{"formula": "cubic Y2O3", "sg": "Ia-3, cubic", "case": "Hf_i migration, path: the lowest for long-range travel, charge +2", "xc": "DFT-HSE06", "remark": "not checked against measurements", "ΔP_min, lowest principal value of the transition-state elastic dipole tensor less the orientational average of the ground-state one (P > 0 for expansion) [eV]": -5.9, "ΔP_2 (ΔP_1 ≤ ΔP_2 ≤ ΔP_3), principal values of the saddle-point elastic dipole minus the orientation-averaged ground-state dipole, positive = expansive [eV]": 4.1, "largest principal value of the saddle-point elastic dipole tensor relative to the orientationally averaged ground-state dipole tensor (positive for lattice expansion) [eV]": 16.9}
{"formula": "CaF2", "sg": "Fm-3m", "case": "O migration by the interstitial mechanism, path: the lowest for long-range travel, charge 0", "xc": "DFT-r2SCAN", "remark": "a rival form or path lies close; not checked against measurements", "ΔP_min, lowest principal value of the transition-state elastic dipole tensor less the orientational average of the ground-state one (P > 0 for expansion) [eV]": 0.8, "ΔP_2 (ΔP_1 ≤ ΔP_2 ≤ ΔP_3), principal values of the saddle-point elastic dipole minus the orientation-averaged ground-state dipole, positive = expansive [eV]": 4.3, "largest principal value of the saddle-point elastic dipole tensor relative to the orientationally averaged ground-state dipole tensor (positive for lattice expansion) [eV]": 5.3}
{"formula": "MgO", "case": "Sb_i migration, path: the lowest for long-range travel, charge -1", "xc": "DFT-r2SCAN", "remark": "not checked against measurements", "ΔP_min, lowest principal value of the transition-state elastic dipole tensor less the orientational average of the ground-state one (P > 0 for expansion) [eV]": -1.8, "ΔP_2 (ΔP_1 ≤ ΔP_2 ≤ ΔP_3), principal values of the saddle-point elastic dipole minus the orientation-averaged ground-state dipole, positive = expansive [eV]": 2.6, "largest principal value of the saddle-point elastic dipole tensor relative to the orientationally averaged ground-state dipole tensor (positive for lattice expansion) [eV]": 13.0}
{"formula": "BN", "sg": "F-43m, cubic", "case": "Au_i migration, path: the lowest for long-range travel, charge +1", "xc": "DFT-r2SCAN", "remark": "not checked against measurements", "ΔP_min, lowest principal value of the transition-state elastic dipole tensor less the orientational average of the ground-state one (P > 0 for expansion) [eV]": -21.5, "ΔP_2 (ΔP_1 ≤ ΔP_2 ≤ ΔP_3), principal values of the saddle-point elastic dipole minus the orientation-averaged ground-state dipole, positive = expansive [eV]": 8.8, "largest principal value of the saddle-point elastic dipole tensor relative to the orientationally averaged ground-state dipole tensor (positive for lattice expansion) [eV]": 32.6}
{"formula": "cubic Sc2O3", "sg": "Ia-3, cubic", "case": "La_i migration, path: the lowest for long-range travel, charge +3", "xc": "DFT-HSE06", "remark": "a rival form or path lies close; not checked against measurements", "ΔP_min, lowest principal value of the transition-state elastic dipole tensor less the orientational average of the ground-state one (P > 0 for expansion) [eV]": 2.7, "ΔP_2 (ΔP_1 ≤ ΔP_2 ≤ ΔP_3), principal values of the saddle-point elastic dipole minus the orientation-averaged ground-state dipole, positive = expansive [eV]": 9.4, "largest principal value of the saddle-point elastic dipole tensor relative to the orientationally averaged ground-state dipole tensor (positive for lattice expansion) [eV]": 13.2}
{"formula": "alpha-Al2O3", "sg": "R-3c, rhombohedral", "case": "C_i migration, path: the lowest for long-range travel, charge +4", "xc": "DFT-PBEsol", "remark": "depends on the cell's size; a rival form or path lies close; not checked against measurements", "ΔP_min, lowest principal value of the transition-state elastic dipole tensor less the orientational average of the ground-state one (P > 0 for expansion) [eV]": -6.6, "ΔP_2 (ΔP_1 ≤ ΔP_2 ≤ ΔP_3), principal values of the saddle-point elastic dipole minus the orientation-averaged ground-state dipole, positive = expansive [eV]": 5.7, "largest principal value of the saddle-point elastic dipole tensor relative to the orientationally averaged ground-state dipole tensor (positive for lattice expansion) [eV]": 20.6}
{"formula": "GaAs", "case": "Ge_i migration, path: the lowest for long-range travel, charge 0", "xc": "DFT-HSE06", "remark": "the same calculation in r2SCAN missed its lab check", "ΔP_min, lowest principal value of the transition-state elastic dipole tensor less the orientational average of the ground-state one (P > 0 for expansion) [eV]": -3.2, "ΔP_2 (ΔP_1 ≤ ΔP_2 ≤ ΔP_3), principal values of the saddle-point elastic dipole minus the orientation-averaged ground-state dipole, positive = expansive [eV]": -1.2, "largest principal value of the saddle-point elastic dipole tensor relative to the orientationally averaged ground-state dipole tensor (positive for lattice expansion) [eV]": -0.8}
{"formula": "zinc-blende AlAs", "sg": "F-43m", "case": "N migration by the vacancy mechanism, path: the lowest for long-range travel, on As's site, paired with a vacancy of As, charge -1", "xc": "DFT-HSE06", "remark": "not checked against measurements", "ΔP_min, lowest principal value of the transition-state elastic dipole tensor less the orientational average of the ground-state one (P > 0 for expansion) [eV]": -11.3, "ΔP_2 (ΔP_1 ≤ ΔP_2 ≤ ΔP_3), principal values of the saddle-point elastic dipole minus the orientation-averaged ground-state dipole, positive = expansive [eV]": -1.3, "largest principal value of the saddle-point elastic dipole tensor relative to the orientationally averaged ground-state dipole tensor (positive for lattice expansion) [eV]": 13.1}
{"formula": "wurtzite BeO", "sg": "P63mc", "case": "Na migration by the vacancy mechanism, path: the lowest for long-range travel within one plane, on Be's site, paired with a vacancy of Be, charge -3", "xc": "DFT-PBEsol", "remark": "the pair may not be bound; not checked against measurements", "ΔP_min, lowest principal value of the transition-state elastic dipole tensor less the orientational average of the ground-state one (P > 0 for expansion) [eV]": -4.0, "ΔP_2 (ΔP_1 ≤ ΔP_2 ≤ ΔP_3), principal values of the saddle-point elastic dipole minus the orientation-averaged ground-state dipole, positive = expansive [eV]": 3.1, "largest principal value of the saddle-point elastic dipole tensor relative to the orientationally averaged ground-state dipole tensor (positive for lattice expansion) [eV]": 8.9}
{"formula": "rutile GeO2", "sg": "P42/mnm", "case": "He migration by the interstitial mechanism, path: the lowest for long-range travel along one line, charge 0", "xc": "DFT-r2SCAN", "remark": "not checked against measurements", "ΔP_min, lowest principal value of the transition-state elastic dipole tensor less the orientational average of the ground-state one (P > 0 for expansion) [eV]": -0.2, "ΔP_2 (ΔP_1 ≤ ΔP_2 ≤ ΔP_3), principal values of the saddle-point elastic dipole minus the orientation-averaged ground-state dipole, positive = expansive [eV]": 0.9, "largest principal value of the saddle-point elastic dipole tensor relative to the orientationally averaged ground-state dipole tensor (positive for lattice expansion) [eV]": 0.9}
{"formula": "Cu2O", "sg": "Pn-3m, cubic", "case": "Ca_i migration, path: the lowest for long-range travel, charge +2", "xc": "DFT-r2SCAN", "remark": "a rival form or path lies close; not checked against measurements", "ΔP_min, lowest principal value of the transition-state elastic dipole tensor less the orientational average of the ground-state one (P > 0 for expansion) [eV]": -11.3, "ΔP_2 (ΔP_1 ≤ ΔP_2 ≤ ΔP_3), principal values of the saddle-point elastic dipole minus the orientation-averaged ground-state dipole, positive = expansive [eV]": -10.2, "largest principal value of the saddle-point elastic dipole tensor relative to the orientationally averaged ground-state dipole tensor (positive for lattice expansion) [eV]": -4.0}
{"formula": "rhombohedral perovskite LaAlO3", "case": "vacancy-mediated F diffusion on the O sublattice, path: the lowest for long-range travel, charge +3", "xc": "DFT-r2SCAN", "remark": "rough, as the host's stress is far from linear; the pair may not be bound; a rival form or path lies close; an unconfirmed saddle; not checked against measurements", "ΔP_min, lowest principal value of the transition-state elastic dipole tensor less the orientational average of the ground-state one (P > 0 for expansion) [eV]": 4.0, "ΔP_2 (ΔP_1 ≤ ΔP_2 ≤ ΔP_3), principal values of the saddle-point elastic dipole minus the orientation-averaged ground-state dipole, positive = expansive [eV]": 6.1, "largest principal value of the saddle-point elastic dipole tensor relative to the orientationally averaged ground-state dipole tensor (positive for lattice expansion) [eV]": 8.4}
{"formula": "GaP", "case": "He_i migration, path: the lowest for long-range travel, charge 0", "xc": "DFT-HSE06", "remark": "not checked against measurements", "ΔP_min, lowest principal value of the transition-state elastic dipole tensor less the orientational average of the ground-state one (P > 0 for expansion) [eV]": -2.5, "ΔP_2 (ΔP_1 ≤ ΔP_2 ≤ ΔP_3), principal values of the saddle-point elastic dipole minus the orientation-averaged ground-state dipole, positive = expansive [eV]": 3.2, "largest principal value of the saddle-point elastic dipole tensor relative to the orientationally averaged ground-state dipole tensor (positive for lattice expansion) [eV]": 3.2}
{"formula": "zircon-type ZrSiO4", "case": "In_i migration, path: the lowest for long-range travel along one line, charge +3", "xc": "DFT-HSE06", "remark": "a rival form or path lies close; not checked against measurements", "ΔP_min, lowest principal value of the transition-state elastic dipole tensor less the orientational average of the ground-state one (P > 0 for expansion) [eV]": -21.3, "ΔP_2 (ΔP_1 ≤ ΔP_2 ≤ ΔP_3), principal values of the saddle-point elastic dipole minus the orientation-averaged ground-state dipole, positive = expansive [eV]": 4.4, "largest principal value of the saddle-point elastic dipole tensor relative to the orientationally averaged ground-state dipole tensor (positive for lattice expansion) [eV]": 6.8}
{"formula": "monoclinic ZrO2", "sg": "P2_1/c, monoclinic", "case": "vacancy-mediated F diffusion on the O sublattice, path: the lowest for long-range travel within one plane, charge +1", "xc": "DFT-r2SCAN", "remark": "a rival form or path lies close; not checked against measurements", "ΔP_min, lowest principal value of the transition-state elastic dipole tensor less the orientational average of the ground-state one (P > 0 for expansion) [eV]": -7.1, "ΔP_2 (ΔP_1 ≤ ΔP_2 ≤ ΔP_3), principal values of the saddle-point elastic dipole minus the orientation-averaged ground-state dipole, positive = expansive [eV]": -0.4, "largest principal value of the saddle-point elastic dipole tensor relative to the orientationally averaged ground-state dipole tensor (positive for lattice expansion) [eV]": 5.3}
{"formula": "TiN", "case": "vacancy-mediated vanadium diffusion on the Ti sublattice, path: the lowest for long-range travel", "xc": "RPBE", "remark": "a rival form or path lies close; not checked against measurements", "ΔP_min, lowest principal value of the transition-state elastic dipole tensor less the orientational average of the ground-state one (P > 0 for expansion) [eV]": 5.2, "ΔP_2 (ΔP_1 ≤ ΔP_2 ≤ ΔP_3), principal values of the saddle-point elastic dipole minus the orientation-averaged ground-state dipole, positive = expansive [eV]": 6.7, "largest principal value of the saddle-point elastic dipole tensor relative to the orientationally averaged ground-state dipole tensor (positive for lattice expansion) [eV]": 23.3}